{"compound": "MoW2Nb8", "space_group": "C2/m, No. 12", "method": "r2SCAN", "total magnetic moment per atom [μB/atom]": 0.00}
{"compound": "Y3Ge2", "space_group": "P4/mbm, No. 127", "method": "r2SCAN", "remark": "the magnetic order is undecided", "total magnetic moment per atom [μB/atom]": 0.13}